OS3Yb4 (Pm-3m)
functional: MACE-MPA-0 (machine-learned potential)
remark: doubtful: the cell and its end members may not have kept one structure
energy relative to the composition-weighted average of YbO and YbS in their Fm-3m forms: 256.7 meV/atom